When Cr on Ti's site in Ti2N [P42/mnm] (rich limits set by the pure elements or spontaneous vacancies, ignoring other compounds) is calculated with PBEsol on r²SCAN geometries (remark: not checked against measurements), the Cr impurity formation energy in the Ti-rich limit, referenced to bulk Cr is 1.54 eV and the Cr impurity formation energy in the N-rich limit, referenced to bulk Cr is -0.67 eV.

We ran DD-PBE0 on r²SCAN geometries on an extra Ag atom in porous OSG (SiCOH) with CH3:Si = 2:3 (charge state q = -1, electron chemical potential at midgap, average over the cells' most stable sites) (remark: not checked against measurements; the glass is a bond-switching model) and found that its insertion energy relative to an isolated Ag atom is 2.89 eV.

We ran r2SCAN on I bound to the O vacancy in IrO2 [P42/mnm, #136] (I adjacent to 4 Ir and 6 O, including the cost of creating the O vacancy, relative to gas-phase I2 and pure oxygen) (remark: not checked against measurements) and found that its energy of solution ΔE_sol (ZPE not included) is 7.48 eV and its zero-point-corrected energy of solution ΔE_sol is 7.51 eV.

When an extra Mo atom in amorphous SrTiO3 (charge +2, Fermi level at mid-gap, mean over cells' lowest sites) is calculated with HSE06 on r²SCAN geometries (remark: not checked against measurements; a learned potential made the glass; charge or spin leaves the guest in some cells), the insertion energy relative to an isolated Mo atom is -4.90 eV.

We ran r²SCAN+rVV10 on r²SCAN geometries on an extra Mo atom in amorphous As2Se3 (charge 0, mean over cells' lowest sites) (remark: not checked against measurements; a learned potential made the glass; the guest binds to a flaw of the glass in some cells; the glass settled further in some cells) and found that its heat of solution relative to bulk Mo is -0.22 eV and its insertion energy relative to an isolated Mo atom is -6.21 eV.

When Cl bound to the N vacancy in Nb4N3 [I4/mmm, #139] (lowest-energy N site, Cl coordinated by 6 Nb and 8 N, vacancy formation energy included, Cl referenced to Cl2 gas and N to the pure element) is calculated with RPBE on rescaled r²SCAN geometries (remark: not checked against measurements), the energy of solution ΔE_sol (ZPE not included) is 4.02 eV and the ΔE_sol (with r2SCAN ZPE correction) is 4.07 eV.

We ran r²SCAN on r²SCAN+rVV10 geometries on one HF molecule in borosilicate glass with four B to 15 Si (modelled as Si30B8O72) (at one cell's lowest site, centred 2.7 Å from the nearest atom of the undisturbed glass, closest contact H to O 1.73 Å) (remark: not checked against measurements; the glass is a bond-switching model) and found that its incorporation energy relative to the isolated gas species (negative if bound) is -0.44 eV.

We ran optB86b-vdW on r²SCAN geometries on an interstitial Li atom (Li_i) in W [Pm-3n, #223] (remark: not checked against measurements) and found that its heat of solution of Li from bulk lithium is 5.20 eV.

We ran r2SCAN on an Ni atom dissolved interstitially in amorphous InGaZnO4 (charge state q = +3, electron chemical potential at midgap, average over the cells' most stable sites) (remark: not checked against measurements; a learned potential made the glass) and found that its heat of solution relative to bulk Ni is -1.16 eV and its insertion energy relative to an isolated Ni atom is -5.75 eV.

We ran PBEsol on r²SCAN geometries on an Si atom dissolved interstitially in amorphous Ta40W35Si25 (geometry-optimized from the largest cavities, site average) (remark: not checked against measurements; a learned potential made the glass; the glass settled further at some sites) and found that its heat of solution relative to bulk Si is -0.13 eV.

We ran DD-PBE0 on r²SCAN geometries on an In atom dissolved interstitially in amorphous HfO2 (q = 0, average of the lowest-energy sites of the cells) (remark: not checked against measurements; a learned potential made the glass; charge or spin leaves the guest in some cells) and found that its insertion energy relative to an isolated In atom is 0.62 eV.

We ran optB86b-vdW on r²SCAN geometries on Pt on Mo's site in Mo3Al [Pm-3n] (remark: not checked against measurements) and found that its solution energy of Pt relative to bulk Pt and bulk Mo is 0.32 eV.

When Fe on Al's site in NbAl3 [I4/mmm] (the lowest of the inequivalent sites) is calculated with optB86b-vdW on r²SCAN geometries (remark: not checked against measurements), the solution energy of Fe relative to bulk Fe and bulk Al is 1.33 eV.

We ran RPBE on r²SCAN geometries on an Ge atom dissolved interstitially in amorphous Ti42Si8N50 (geometry-optimized from the largest cavities, site average) (remark: not checked against measurements; a learned potential made the glass; an estimate, as the glass settled further at some sites; the glass settled further at some sites) and found that its heat of solution relative to bulk Ge is 0.95 eV.

We ran PBEsol on r²SCAN geometries on Os incorporated on the B sublattice (OsB) in ZrB2 [P6/mmm, #191] (Δμ_i ≤ 0 and vacancy E_f ≥ 0 as the only bounds on the rich limits, no limits from other compounds) (remark: not checked against measurements; may not be converged with the cell's size) and found that its Os impurity formation energy in the Zr-rich limit, referenced to bulk Os is 5.06 eV and its Os impurity formation energy in the B-rich limit, referenced to bulk Os is 6.68 eV.

We ran r2SCAN on vanadium incorporated on the Ir sublattice in IrSi [Pnma, #62] (remark: not checked against measurements) and found that its solution energy of V relative to bulk V and bulk Ir is 0.62 eV.